Calculated properties

r2SCAN+rVV10 run on W2STe3 (P-3m1) finished: formation enthalpy = -0.25 eV/atom
optB88-vdW run on Fe3Ni5 (Cmmm) (remark: doubtful: it includes the strain energy of another functional's geometry) finished: formation enthalpy = -0.05 eV/atom
SOGGA run on stannite-type Cu2HgSnSe4 finished: formation enthalpy = -0.23 eV/atom
rev-vdW-DF2 run on InSiTe3 (P-31m) finished: formation enthalpy = -0.19 eV/atom